Computed values

Formula & Symmetry & System & Method & Remark & Result \\
\hline
monoclinic ZrO2 & P21/c & Cl on O's site next to Hf on Zr's site, charge 0, spin 1/2, on the O site with 3 Zr at a mean 2.09 Å, about C1 symmetry, nucleus: Cl with 1 Hf at 2.42 Å, 2 Zr at 2.44 to 2.59 Å and 3 O at 2.65 to 2.70 Å, part of the defect, 2.44 Å from the atom with the most spin & DD-PBE0 on HSE06 geometries & the sign means little, as η is near 1 & CQ(³⁵Cl) 10.1 MHz \\
4H-SiC & - & vanadium-for-silicon substitution next to a chlorine-for-carbon substitution, 4H polytype, charge +3, spin 1/2, on the quasi-cubic site of C and the quasi-cubic site of Si, about Cs symmetry, nucleus: Cl with 3 Si at 2.30 to 2.31 Å and 1 V at 2.47 Å, part of the defect, 2.47 Å from the atom with the most spin & PBEsol on HSE06 geometries & - & CQ(³⁵Cl) 2.50 MHz; ∫(ρ↑ − ρ↓) dV over the atom's Voronoi cell 0.011 electrons \\